BEEF-vdW on rev-vdW-DF2 geometries predicts that an ordered monolayer of the alkyne C6H10 (Ge-H* + R-C≡CH → Ge-CH=CHR*, R = butyl) on H-passivated Ge(111) surface with one H per top-layer Ge (3.61 molecules per nm², 1 per cell) (remark: this kind of calculation missed its lab check; such changes were mostly too negative) has a change in work function on coating (the step in the vacuum level, with no band bending) of -0.86 eV.
optB88-vdW on rev-vdW-DF2 geometries predicts that an ordered monolayer of the carboxylic acid C12H25NO2 (R-COOH → RCOO* + ½ H2, R = 11-aminoundecyl) on clean Cu(100) (4.51 molecules per nm², 2 per cell) (remark: this kind of calculation missed its lab check; such changes were mostly too negative; noisy by about 0.05 eV) has a change in work function on coating of -1.51 eV.